Simulation summary

Crystal  Case  Functional  Remark  Result
clean tungsten (110) surface  reaction C2H5S* → C2H5* + S* at a full inhibitor layer of diethyl disulfide (bound by Et2S2 → 2 C2H5S*; 2.7 per nm²), surface cell area 1.48 nm²  transition-state theory on rev-vdW-DF2//r2SCAN+rVV10  r2SCAN+rVV10 missed its lab check on layers' densities and losses; with estimated vibrations  Arrhenius E_a,fwd at 250 °C 0.21 eV; log10 of the forward rate constant in s⁻¹ at 250 °C 11.1; log10 of the site-normalised forward rate (s⁻¹) at 250 °C, reverse step neglected 11.1
amorphous MoO₃ surface bearing 4.1 OH groups per square nanometer, a model of the native oxide on Mo metal  reaction MoCl5 → MoCl4* + Cl* at a full inhibitor layer of butylphosphonic acid (bound by BuPO3H2 + OH* → PC4H10O3* + H2O; 3.4 per nm²), less one molecule per cell,, surface cell area 1.46 nm²  rev-vdW-DF2//r2SCAN+rVV10  not checked against measurements; a product has no bond to the surface, and might desorb; a surface atom is drawn up, over an unknown barrier; its electronic state is in doubt; may be too low, as electrons probably enter the slab's coarsely sampled conduction band; one patch of a glass that a learned potential made; the reference layer relaxed to a lower form  energy change of reaction from isolated reactants to adsorbed products -0.55 eV
amorphous Ta2O5 with 4.7 OH per nm², carrying the product of O-H* + MoOCl4 → O-MoOCl3* + HCl  reaction MoOCl3* + H2 → MoHCl3(OH)*, 1.27 nm² cell, gas at 10 Pa  transition-state theory on HSE06-D3(BJ)//r2SCAN+rVV10  not checked against measurements; one patch of a glass that a learned potential made; the precursor's own reaction is doubtful; the product can fall back, so it assumes a further step that takes 1 s; the slab has a lower form; with estimated vibrations  log10(r_net / s⁻¹) per site at 150 °C, competing reactions neglected -21.3; log10(r_net / s⁻¹) per site at 250 °C, competing reactions neglected -16.8; log10(r_net / s⁻¹) per site at 350 °C, competing reactions neglected -15.4; log10(r_net / s⁻¹) per site at 450 °C, competing reactions neglected -14.9
surface-hydroxylated (1̄11)-oriented monoclinic HfO₂ carrying 2.3 terminally bound and 2.3 bridged OH per nm²  reaction [C6H6N]* + HfCl4 → Cl* + [C6H6N]HfCl3 at a full inhibitor layer of aniline (bound by aniline + OH* → C6H6N* + H2O; 4.6 per nm²), less one molecule per cell,, surface cell area 1.31 nm²  optB88-vdW//r2SCAN+rVV10  not checked against measurements  energy change of reaction from isolated reactants to adsorbed products -0.52 eV; reaction energy from the separated reactants to the separated products 0.53 eV
wurtzite CoO(0001) with 5.7 bridging OH per nm² (a model of cobalt's native oxide)  reaction Ru(cymene)(chd) → C16H21Ru* + H* (by C-H scission, and then H2O leaves to the gas, taking the surface's OH with it; Ru(cymene)(chd) = (1,3-cyclohexadiene)(p-cymene)ruthenium), 1.40 nm² cell, gas at 10 Pa  transition-state theory on rev-vdW-DF2//r2SCAN+rVV10  not checked against measurements; this method nearly closes the oxide's gap; with estimated vibrations  E_a for desorption of the gaseous product (Arrhenius, 250 °C) 0.79 eV; decadic logarithm of the rate constant for release of the gaseous product from the surface in s⁻¹ at 250 °C 9.9
β-Si3N4(0001) with 6.0 OH and 6.0 NH per nm², carrying the product of O-H* + Mo(PhEt)2 → O-Mo(PhEt)(PhEt·H)*  reaction Mo(PhEt)(PhEt·H)* + H2 → MoH(PhEt)* + PhEt·H2, 1.50 nm² slab cell, gas phase at 10 Pa  transition-state theory on ωB97M-V//r2SCAN+rVV10  not checked against measurements; a higher saddle may lie on the way; a lower path may exist; the reference surface relaxed to a lower form; the slab has a lower form; the surface rearranged as it relaxed; with estimated vibrations  E_a(from adsorbed state, 250 °C) in the Arrhenius rate law 1.33 eV; log10 of the forward rate constant from the adsorbed state (s⁻¹) at 250 °C -1.7; log10 of the reverse rate constant in s⁻¹ at 250 °C 10.0; log10 of the reactive sticking probability at 250 °C -14.5
Cu2O(100) with 5.6 bridging OH per nm² (a model of copper's native oxide), carrying the product of O-H* + MoO2(acac)2 → O-MoO2(acac)* + Hacac  H2 adsorbed, surface cell area 1.43 nm²  rev-vdW-DF2//r2SCAN+rVV10  not checked against measurements; the precursor's own reaction is doubtful  ΔE_ads for the molecularly adsorbed state (negative = stable) -0.09 eV
a-Si₂N₂O with NH₂, OH and NH surface densities of 1.7, 3.4 and 3.4 nm⁻²  reaction N-H* + Hf(OtBu)4 → N-Hf(OtBu)3* + tBuOH (Hf(OtBu)4 = tetrakis(tert-butoxo)hafnium), 1.18 nm² slab cell, gas phase at 10 Pa  transition-state theory on HSE06-D3(BJ)//r2SCAN+rVV10  r2SCAN+rVV10 missed its lab check on sticking probabilities; a lower, reacted state exists; crowded by its periodic images; its edge-sharing tetrahedra may be unusually reactive; one patch of a glass that a learned potential made; the slab has a lower form; with estimated vibrations  log10(r_net / s⁻¹) per site at 150 °C, competing reactions neglected 1.7; log10(r_net / s⁻¹) per site at 250 °C, competing reactions neglected 0.2; log10(r_net / s⁻¹) per site at 350 °C, competing reactions neglected -0.8; log10(r_net / s⁻¹) per site at 450 °C, competing reactions neglected -1.5